Simulation summary

- monoclinic HfO2 in P21/c, Sc on Hf's site next to Sc on Hf's site, charge -1, spin 1/2, about C1 symmetry: DD-PBE0 on HSE06 geometries (remark: this charge is never the stable one) total net spin on hafnium atoms -0.01 electrons, total net spin on oxygen atoms 1.03 electrons, total net spin on scandium atoms -0.02 electrons
- α-cristobalite SiO2(101) with 4.9 OCH3 per nm², surface O atom (bonded to Si, and to Al of the adsorbate; 1.5 Å below the adsorbate-free surface's top heavy atom) beside reacted AlCl3 (split into AlCl2 (on O) and CH3Cl (with CH3 from the slab, with no bond to the surface)), coverage 0.61 per nm²: r2SCAN ΔSCF on r2SCAN+rVV10 geometries (remark: its lab check passed, but had no case like this; other products may be lower) EB(O 1s) (adsorbate-free surface E_vac = 0, calibrated to one experimental line) 536.01 eV, ΔEB(O 1s) relative to the substrate line -0.84 eV, initial-state term of ΔEB(O 1s) relative to the substrate line -0.74 eV, O 1s final-state shift vs. the substrate line -0.10 eV